Si(111)/VSi2 interface, with Ge segregated at the interface by r2SCAN => interfacial energy γ 1.91 J/m2
Rh3Se8 on Ga2AsP(001) by r2SCAN => interfacial energy γ 0.39 J/m2
Ti5Si3 on GaAs(001) by r2SCAN => interfacial energy γ 0.53 J/m2
AlN(0001)/Pd2B interface by r2SCAN => interfacial energy γ 1.80 J/m2
GaN(000-1)/Zr3Au interface by r2SCAN => interfacial energy γ -0.95 J/m2
ZrNi on GaAs(110) by r2SCAN => interfacial energy γ 0.31 J/m2
InP(100)/ScRh3 interface by r2SCAN => interfacial energy γ -0.60 J/m2
Ti2Pd on 3C-SiC(001) by r2SCAN => interfacial energy γ 0.90 J/m2
SiGe(100)/TiSi interface by r2SCAN => interfacial energy γ 1.55 J/m2
InAs(110)/Cr3Ge interface by r2SCAN => interfacial energy γ 1.47 J/m2
Si(111)/α-FeSi2 interface, with P segregated at the interface by r2SCAN => interfacial energy γ 1.27 J/m2
GaSb(100)/Ru2Si interface by r2SCAN => interfacial energy γ 1.20 J/m2
c-BN(001)/CuZn interface by r2SCAN => interfacial energy γ 4.80 J/m2
diamond(110)/AuGa2 interface by r2SCAN => interfacial energy γ 3.81 J/m2
β-Ga2O3(001)/ZrRu interface by r2SCAN => interfacial energy γ -1.25 J/m2
AlGaN2(10-10)/CoAl interface by r2SCAN => interfacial energy γ 2.20 J/m2